DFT results

Sn2Si7C (space group R3m) was studied in HSE06 hybrid DFT, where its calculated E_gap equals 0.0 eV.